According to DD-RSH-CAM, a phosphorus-on-indium antisite in chalcopyrite GaInP₂ has a (+/2+) double donor level above the valence band of 0.93 eV, a (+/2+) double donor level below the conduction band of 1.10 eV, a (0/+) donor level above the valence band of 1.23 eV, a (0/+) donor level below the conduction band of 0.81 eV, a (−/0) acceptor level above the valence band of 1.83 eV and a (−/0) acceptor level below the conduction band of 0.20 eV.